DFT results

r2SCAN ΔSCF on r2SCAN+rVV10 geometries predicts that a C atom (bonded to H and 2 O, and to O of the surface) of intact adsorbed HCOOH on pristine hexagonal La₂O₃(0001) (coverage 0.83 per nm²) (remark: not checked against measurements; at best metastable, as a reacted form is lower; a bond of the surface opens) has an initial-state C 1s core-level shift vs. C bonded to H and 2 O in gas-phase HCOOH of -0.33 eV.

r2SCAN ΔSCF on r2SCAN+rVV10 geometries gives a C atom (in C4H10NSi; bonded to 2 H, N and C; one of 2 alike) of reacted SiH3(NEt2) (split into C4H10NSi (on Rh) and 3 × H (on Rh)) on bare Rh(111) (coverage 1.01 per nm²) (remark: not checked against measurements; other products may be lower) an initial-state part of the C 1s shift (relative to C bonded to 2 H, N and C in gaseous SiH3(NEt2), after adding the adsorbate-free surface's work function) of 1.05 eV.